Calculations on H_i-F_O in theta-Al2O3 (charge -1, spin 1/2, on the O site with 3 Al at a mean 1.83 Å, about C1 symmetry, nucleus: O with 3 Al at 1.76 to 1.79 Å, 1.76 Å from the atom with the most spin) with hybrid DFT (HSE06) (remark: this charge is never the stable one) yield a smallest-magnitude principal value of the ¹⁷O hyperfine tensor of -130 MHz, a ¹⁷O principal hyperfine coupling constant (middle by magnitude) of -131 MHz, a ¹⁷O A-tensor eigenvalue of largest magnitude of -162 MHz and an A_iso^core(¹⁷O) of 5.89 MHz.
With hybrid DFT (HSE06), we obtain for C on O's site next to Ca on Ga's site in beta-Ga2O3 [C2/m] (charge 0, spin 1/2, on the O site with 3 Ga at a mean 1.91 Å and the Ga site with 6 O at a mean 2.00 Å, about C1 symmetry, nucleus: O with 1 C at 1.42 Å and 2 Ga at 1.91 to 2.18 Å, 1.42 Å from the atom with the most spin) a smallest-magnitude principal value of the ¹⁷O hyperfine tensor of 5.20 MHz, a ¹⁷O principal hyperfine coupling constant (middle by magnitude) of 6.96 MHz, a ¹⁷O A-tensor eigenvalue of largest magnitude of -64.5 MHz and an A_iso^core(¹⁷O) of 18.7 MHz.
Calculations on O_i-Sn_Hf in monoclinic HfO2 [P21/c, monoclinic] (charge +1, spin 1/2, about C1 symmetry, nucleus: O with 3 Hf at 2.07 to 2.13 Å and 1 O at 2.18 Å, 2.18 Å from the atom with the most spin) with hybrid DFT (HSE06) yield a smallest-magnitude principal value of the ¹⁷O hyperfine tensor of -0.02 MHz, a ¹⁷O principal hyperfine coupling constant (middle by magnitude) of 0.36 MHz, a ¹⁷O A-tensor eigenvalue of largest magnitude of -106 MHz and an A_iso^core(¹⁷O) of 30.3 MHz.
Calculations on H_i-F_O in alpha-quartz GeO2 [P3121, trigonal] (charge +1, spin 1/2, about C1 symmetry, nucleus: O with 2 Ge at 1.77 to 1.78 Å, 2.42 Å from the atom with the most spin) with hybrid DFT (HSE06) (remark: this charge is never the stable one) yield a smallest-magnitude principal value of the ¹⁷O hyperfine tensor of -151 MHz, a ¹⁷O principal hyperfine coupling constant (middle by magnitude) of -151 MHz, a ¹⁷O A-tensor eigenvalue of largest magnitude of -193 MHz and an A_iso^core(¹⁷O) of 8.61 MHz.
Calculations on F_O-B_Mg in MgO (charge -1, spin 1/2, about Cs symmetry, nucleus: O with 1 B at 1.41 Å and 5 Mg at 2.01 to 2.42 Å, 1.41 Å from the atom with the most spin) with hybrid DFT (HSE06) yield a smallest-magnitude principal value of the ¹⁷O hyperfine tensor of 0.99 MHz, a ¹⁷O principal hyperfine coupling constant (middle by magnitude) of 2.64 MHz, a ¹⁷O A-tensor eigenvalue of largest magnitude of -43.6 MHz and an A_iso^core(¹⁷O) of 11.6 MHz.
Calculations on Br_O in bixbyite In2O3 (charge +2, spin 1/2, about C1 symmetry, nucleus: O with 4 In at 2.27 to 2.54 Å and 1 Br at 2.36 Å, with the most spin) with hybrid DFT (HSE06) yield a smallest-magnitude principal value of the ¹⁷O hyperfine tensor of 33.0 MHz, a ¹⁷O principal hyperfine coupling constant (middle by magnitude) of 33.1 MHz, a ¹⁷O A-tensor eigenvalue of largest magnitude of -266 MHz and an A_iso^core(¹⁷O) of 87.8 MHz.
Calculations on Y_Hf-N_O in HfSiO4 [I41/amd, tetragonal] (charge 0, spin 1, about Cs symmetry, nucleus: O with 1 Si at 1.58 Å, 1 Hf at 2.13 Å and 1 Y at 2.38 Å, 2.61 Å from the atom with the most spin) with hybrid DFT (HSE06) yield a smallest-magnitude principal value of the ¹⁷O hyperfine tensor of 1.15 MHz, a ¹⁷O principal hyperfine coupling constant (middle by magnitude) of -1.52 MHz, a ¹⁷O A-tensor eigenvalue of largest magnitude of -8.32 MHz and an A_iso^core(¹⁷O) of 3.04 MHz.
Calculations on O_i-Hf_Zr in baddeleyite (ZrO2) (charge -1, spin 1/2, about C1 symmetry, nucleus: O with 2 O at 2.04 to 2.33 Å and 3 Zr at 2.11 to 2.35 Å, part of the defect and with the most spin) with hybrid DFT (HSE06) (remark: this charge is never the stable one) yield a smallest-magnitude principal value of the ¹⁷O hyperfine tensor of 40.6 MHz, a ¹⁷O principal hyperfine coupling constant (middle by magnitude) of 41.4 MHz, a ¹⁷O A-tensor eigenvalue of largest magnitude of -251 MHz and an A_iso^core(¹⁷O) of 85.4 MHz.
With hybrid DFT (HSE06), we obtain for Ir_Zn in ZnO (charge 0, spin 3/2, about C3v symmetry, nucleus: O with 3 Zn at 1.96 to 1.97 Å and 1 Ir at 2.13 Å, 2.13 Å from the atom with the most spin) a smallest-magnitude principal value of the ¹⁷O hyperfine tensor of -14.3 MHz, a ¹⁷O principal hyperfine coupling constant (middle by magnitude) of -14.3 MHz, a ¹⁷O A-tensor eigenvalue of largest magnitude of -23.0 MHz and an A_iso^core(¹⁷O) of 5.01 MHz.
With hybrid DFT (HSE06), we obtain for O_N-O_N in AlN (charge -1, spin 1/2, about C1 symmetry, nucleus: O with 3 Al at 1.80 to 1.91 Å, part of the defect, 1.91 Å from the atom with the most spin) (remark: this charge is never the stable one) a smallest-magnitude principal value of the ¹⁷O hyperfine tensor of -2.94 MHz, a ¹⁷O principal hyperfine coupling constant (middle by magnitude) of -5.31 MHz, a ¹⁷O A-tensor eigenvalue of largest magnitude of -19.9 MHz and an A_iso^core(¹⁷O) of 2.68 MHz.
Calculations on Ni_Sn in rutile SnO2 [P42/mnm, tetragonal] (charge -1, spin 3/2, about D2h symmetry, nucleus: O with 1 Ni at 2.01 Å and 2 Sn at 2.05 Å, 2.01 Å from the atom with the most spin, mean of 2 alike) with hybrid DFT (HSE06) (remark: the ground state is unsure) yield a smallest-magnitude principal value of the ¹⁷O hyperfine tensor of -16.7 MHz, a ¹⁷O principal hyperfine coupling constant (middle by magnitude) of -24.2 MHz, a ¹⁷O A-tensor eigenvalue of largest magnitude of -33.1 MHz and an A_iso^core(¹⁷O) of 5.96 MHz.
With hybrid DFT (HSE06), we obtain for Ti_Y in cubic Y2O3 [Ia-3, cubic] (charge +2, spin 1/2, on the Y site with 6 O at a mean 2.28 Å, about C1 symmetry, nucleus: O with 1 Ti at 1.94 Å and 3 Y at 2.41 to 2.51 Å, 2.98 Å from the atom with the most spin) a smallest-magnitude principal value of the ¹⁷O hyperfine tensor of 0.82 MHz, a ¹⁷O principal hyperfine coupling constant (middle by magnitude) of 0.87 MHz, a ¹⁷O A-tensor eigenvalue of largest magnitude of -14.9 MHz and an A_iso^core(¹⁷O) of 4.40 MHz.
With hybrid DFT (HSE06), we obtain for N_O-N_O in InGaZnO4 [P2/m, monoclinic] (Ga and Zn ordered in rows, charge +2, spin 1, on the O site with 2 Ga and 2 Zn at a mean 1.99 Å and the O site with 3 In and 1 Zn at a mean 2.12 Å, about C1 symmetry, nucleus: O with 2 Ga at 1.90 to 1.96 Å and 2 Zn at 2.02 to 2.10 Å, 3.64 Å from the atom with the most spin) (remark: the ground state is unsure) a smallest-magnitude principal value of the ¹⁷O hyperfine tensor of -4.87 MHz, a ¹⁷O principal hyperfine coupling constant (middle by magnitude) of -4.98 MHz, a ¹⁷O A-tensor eigenvalue of largest magnitude of -9.19 MHz and an A_iso^core(¹⁷O) of 0.89 MHz.
Calculations on P_Si-P_Si in Si2N2O [Cmc21, orthorhombic] (charge -1, spin 1/2, about C1 symmetry, nucleus: O with 2 Si at 1.62 Å, 3.16 Å from the atom with the most spin) with hybrid DFT (HSE06) (remark: this charge is never the stable one) yield a smallest-magnitude principal value of the ¹⁷O hyperfine tensor of -11.8 MHz, a ¹⁷O principal hyperfine coupling constant (middle by magnitude) of -11.8 MHz, a ¹⁷O A-tensor eigenvalue of largest magnitude of -22.2 MHz and an A_iso^core(¹⁷O) of 2.50 MHz.
Calculations on Sc_Hf-Sc_Hf in HfZrO4 [Pc, monoclinic] (polar orthorhombic phase, Hf and Zr in alternate (001) planes, charge -1, spin 1/2, about C1 symmetry, nucleus: O with 1 Hf at 2.02 Å, 1 Zr at 2.12 Å and 1 Sc at 2.16 Å, 2.68 Å from the atom with the most spin) with hybrid DFT (HSE06) (remark: this charge is never the stable one) yield a smallest-magnitude principal value of the ¹⁷O hyperfine tensor of 0.37 MHz, a ¹⁷O principal hyperfine coupling constant (middle by magnitude) of 0.59 MHz, a ¹⁷O A-tensor eigenvalue of largest magnitude of -19.8 MHz and an A_iso^core(¹⁷O) of 5.51 MHz.